Calculated properties

compound & symmetry & system & functional & result \\
\hline
Mo2GaC MAX phase & P63/mmc & (10-10) surface, ending in Ga (out of Mo2Ga) over 2 Mo (out of Mo2Ga) and 2 C & r²SCAN & specific surface energy 1.69 J/m^2 \\
Rh3ZnIn3 & R-3m & (11-20) surface, ending in Rh2In2 over RhZnIn & r²SCAN & work function φ 4.53 eV \\